DFT results

Hf1 N3 Ti1 Zr1 (space group P-6m2, hexagonal), tin substituting for hafnium (site 1 of 2), 1 out of 8 by DFT (r2SCAN) => lattice parameter a 3.095 Å, c lattice constant 16.14 Å, average distance from the dopant site to its 6 nearest neighbors 2.313 Å, ΔV/V (per-atom volumes) 0.690 %
Rh1 V8 (space group I4/mmm, tetragonal), neutral vanadium monovacancy (next to 8 V), 27-atom supercell by vdW-DF3-opt2 => D(E) averaged from about 0.4 eV below to about 0.4 eV above E_F 1.173 states/eV per atom